{"formula": "Mg3HgTe4", "sg": "P-43m", "case": "interstitial H", "xc": "r2SCAN+rVV10 with HSE06 band edges", "transition level (−/+) above Ev [eV]": 1.32, "transition level (−/+) below Ec [eV]": 0.67}